Calculated properties

At the DFT (PBEsol) level, a manganese atom occupying an aluminum lattice site (site 1 of 2) in D022 Al3V (3.7% Mn-doped) shows a near-Fermi-level density of states (DOS, window half-width ≈ 0.4 eV) of 0.395 states/eV per atom, a spin polarization ratio near the Fermi energy of 4.53 %, a net spin magnetisation per cell of 4.059 Bohr magnetons and a largest on-site spin moment of 3.019 Bohr magnetons. At the DFT (r2SCAN) level, a neutral La vacancy in LaPdAuSn2 [P-1] (30-atom cell) shows a near-Fermi-level density of states (DOS, window half-width ≈ 0.4 eV) of 0.438 states/eV per atom. According to DFT (PBEsol), a zinc atom occupying an indium lattice site (9-fold site) in AgInNi2 [P-6m2] (1-in-9 replacement) has a near-Fermi-level density of states (DOS, window half-width ≈ 0.4 eV) of 0.975 states/eV per atom. At the HSE12s level, a neutral yttrium-on-aluminum antisite in AlCSc2Y [P4/mmm] (supercell size: 30 atoms) shows a near-Fermi-level density of states (DOS, window half-width ≈ 0.4 eV) of 0.429 states/eV per atom. At the hybrid DFT (HSE06) level, Rh2NiInB [P2/m] shows a near-Fermi-level density of states (DOS, window half-width ≈ 0.4 eV) of 0.156 states/eV per atom. At the DFT (PBEsol) level, a platinum atom occupying a germanium lattice site in Ge3Ti5 [P63/mcm] (1-in-12 replacement) shows a near-Fermi-level density of states (DOS, window half-width ≈ 0.4 eV) of 0.803 states/eV per atom. At the DFT (r2SCAN) level, SrScPd2Al [I-4m2] shows a near-Fermi-level density of states (DOS, window half-width ≈ 0.4 eV) of 0.673 states/eV per atom. According to DFT (PBEsol), Na substituting for Cr in TiCr2 [Fd-3m] (1 in 16) has a near-Fermi-level density of states (DOS, window half-width ≈ 0.4 eV) of 0.946 states/eV per atom. At the DFT (PBEsol) level, an yttrium atom occupying a hafnium lattice site (10-fold site) in Hf3In4 [P4/mbm] (1-in-12 replacement) shows a near-Fermi-level density of states (DOS, window half-width ≈ 0.4 eV) of 0.653 states/eV per atom. At the DFT (r2SCAN) level, a neutral Ca vacancy in CaMg6Y2 [P-31m] (54-atom cell) shows a near-Fermi-level density of states (DOS, window half-width ≈ 0.4 eV) of 0.797 states/eV per atom. At the OFR2 level, a neutral copper-on-ruthenium antisite in Cu2RuSc4Zn [R-3m] (supercell size: 32 atoms) shows a near-Fermi-level density of states (DOS, window half-width ≈ 0.4 eV) of 0.688 states/eV per atom. According to DFT (PBEsol), a neutral gallium-on-lanthanum antisite (14-fold site) in Ga2La5Sn [I4/mcm] (supercell size: 32 atoms) has a near-Fermi-level density of states (DOS, window half-width ≈ 0.4 eV) of 1.134 states/eV per atom. According to HISS, Cu8In3Sn [Cm] has a near-Fermi-level density of states (DOS, window half-width ≈ 0.4 eV) of 0.146 states/eV per atom. At the DFT (PBEsol) level, a neutral niobium monovacancy (site 2 of 2) in Nb3PdTi4 [Pmmm] (supercell size: 32 atoms) shows a near-Fermi-level density of states (DOS, window half-width ≈ 0.4 eV) of 1.352 states/eV per atom. At the r²SCAN+SOC level, Li substituting for Ag (next to 8 Ag and 4 Au) in Au2Ag3 [I4/mmm] (1 in 15) shows a near-Fermi-level density of states (DOS, window half-width ≈ 0.4 eV) of 0.241 states/eV per atom. According to DFT (r2SCAN), C2Hf3N2Ti [C2/m] has a near-Fermi-level density of states (DOS, window half-width ≈ 0.4 eV) of 0.252 states/eV per atom.